a-SiOₓ (x = 1.5, Si44O66 model), one Ar atom, at one cell's bottleneck, in a ring of 7 Si and 5 O atoms, centred 1.96 Å from the nearest atom of the undisturbed glass, closest contact Ar to O 2.54 Å | r2SCAN on r2SCAN+rVV10 geometries (remark: not checked against measurements; the glass is a bond-switching model) | permeation barrier (highest point on the lowest-barrier path through the glass, relative to the free gas) 1.86 eV | activation energy for diffusion, from the most stable site to the top of the easiest path through the glass 1.91 eV
c-boron nitride, C replacing N complexed with a B vacancy defect (CN–VB), charge 0, spin 1, about C3v symmetry, nucleus: B with 4 N at 1.53 to 1.58 Å, 1.53 Å from the atom with the most spin, mean of 6 alike | HSE06 hybrid DFT | integrated spin magnetization in the atom's Voronoi volume -0.004 electrons | N_s↑ − N_s↓ in the atom's PAW sphere -0.003 electrons | PAW-sphere p spin population of the atom -0.009 electrons